First-principles data

Within PBEsol+SOC, CaY2InS in No. 123 is found to have a density of states within about 0.2 eV of the Fermi level of 0.428 states/eV per atom. CaLaPdZn2 in No. 44 (+2.4% biaxial strain in the (100) plane, other dimensions held) was studied in AM05, where its density of states within about 0.2 eV of the Fermi level equals 0.724 states/eV per atom. La2PdAl6 in No. 164 was studied in rSCAN, where its density of states within about 0.2 eV of the Fermi level equals 0.557 states/eV per atom. Within hybrid DFT (HSE06), Ti6Cd2Cu in No. 69 (+0.75% uniaxial strain along [010]) is found to have a density of states within about 0.2 eV of the Fermi level of 0.352 states/eV per atom. Sc2Ni2Si in Immm (-2.25% biaxial strain in the (001) plane) was studied in DFT (r2SCAN), where its density of states within about 0.2 eV of the Fermi level equals 0.757 states/eV per atom, its energy relative to the unstrained cell equals 13.29 meV/atom and its mean in-plane stress, positive in tension equals -6.379 GPa. Within r2SCAN+SOC, Zr4PdAu in P4/mmm is found to have a density of states within about 0.2 eV of the Fermi level of 0.553 states/eV per atom. Within hybrid DFT (HSE06), Fe3CuNi2Ge2 in No. 69 is found to have a density of states within about 0.2 eV of the Fermi level of 0.377 states/eV per atom, a spin polarisation near the Fermi level of -26.65 % and a largest spin moment on one atom of 3.231 μB. Within vdW-DF-cx, BaPdZn2Ga in No. 44 (at 2 GPa) is found to have a density of states within about 0.2 eV of the Fermi level of 0.485 states/eV per atom. NiTe5 in No. 65 (at 1.5 GPa) was studied in r2SCAN-L, where its density of states within about 0.2 eV of the Fermi level equals 0.444 states/eV per atom. Within DFT (LDA), Ti2TaMo3 in No. 99 is found to have a density of states within about 0.2 eV of the Fermi level of 1.089 states/eV per atom. VRhSb in No. 216 was studied in DFT-PBEsol, where its density of states within about 0.2 eV of the Fermi level equals 0.916 states/eV per atom, its mean Fermi velocity equals 1.522 10⁵ m/s, its spin polarisation near the Fermi level equals 99.62 % and its largest spin moment on one atom equals 1.065 μB. Ga3AlN3Sb in No. 8 (+2.4% biaxial strain in the (001) plane) was studied in DFT (LDA), where its density of states within about 0.2 eV of the Fermi level equals 0.037 states/eV per atom. Within DFT (r2SCAN), CuAuO2 in R-3m is found to have a density of states within about 0.2 eV of the Fermi level of 0.467 states/eV per atom and a mean Fermi velocity of 3.452 10⁵ m/s. SnSi2 in No. 74 (at 1 GPa) was studied in mBEEF, where its density of states within about 0.2 eV of the Fermi level equals 0.065 states/eV per atom. Na3ZnF6 in No. 12 was studied in hybrid DFT (HSE06) (remark: doubtful: this method may have relaxed the cell to another structure than the given one), where its density of states within about 0.2 eV of the Fermi level equals 0.504 states/eV per atom. NbCu2Al3 in No. 123 (on the lattice of NbPd2Al3) was studied in hybrid DFT (HSE06), where its density of states within about 0.2 eV of the Fermi level equals 0.312 states/eV per atom.